DFT results

| Crystal | Space group | Case | Theory | Remark | Result |
|---|---|---|---|---|---|
| BrMn<sub>2</sub>P | R3m | at 2 GPa | MACE-MPA-0 (machine-learned potential) | not the ground state | volume 19 Å³/atom |
| HZO | Pmmn | -0.5% uniaxial strain along [100] | PET-OMat-S+D3(BJ) (machine-learned potential) | - | volume 11 Å³/atom |
| N<sub>2</sub>NbTa | P-6m2 | +2% uniaxial strain along [0001], other dimensions held | WC | - | density of states within about 0.2 eV of the Fermi level 0.057 states/eV per atom |
| Ru3Pd2Ge2Si3 | Cmmm | at 1.5 GPa | DFT (r2SCAN) | - | density of states within about 0.2 eV of the Fermi level 0.281 states/eV per atom |
| PtNiS2 | Pmmm | +3% biaxial strain in the (001) plane | DFT (PBE) | - | volume 18 Å³/atom |
| γ-N<sub>3</sub>Nb<sub>4</sub> | I4/mmm | -1.2% biaxial strain in the (001) plane | PET-OMat-S (machine-learned potential) | - | volume 12 Å³/atom |
| Hf<sub>2</sub>NbO<sub>8</sub>Ti | Pmmm | -2.4% biaxial strain in the (100) plane | DFT (PBEsol) | - | volume 11 Å³/atom |
| Cd<sub>3</sub>S<sub>3</sub>SeZn | Imm2 | - | DFT (PBEsol) | - | hole mass (harmonic mean over directions) 0.290 m_e; energy relative to the R3m order 1.403 meV/atom |